DFT results

crystal; space group; method; net magnetic moment [μB per atom]
AsTeSe; P21/c, #14; HSE06+D3; 0.00
Sc3RhZn2; Cmmm, #65; r2SCAN; 0.00